## tetragonal bismuth oxyselenide (space group I4/mmm), -2.4% uniaxial strain along [100], other dimensions held
PBEsol+D3(BJ) results
computed band gap: 0.44 eV